When KPH2 in Imm2 is calculated with GW (G0W0@r2SCAN), the calculated band-gap energy is 4.29 eV. We ran HSE on AlGa2B2P5 in R3m, #160 (at 1.5 GPa) and found that its calculated band-gap energy is 1.42 eV.